Computed values

Crystal	Space group	Case	Theory	Energy relative to the unstrained cell [meV/atom]	Uniaxial stress, positive in tension [GPa]
ordered MgS0.25Se0.5Te0.25	No. 115	+1.6% axial strain along [110] at fixed cross-section	PBEsol	1.293	0.964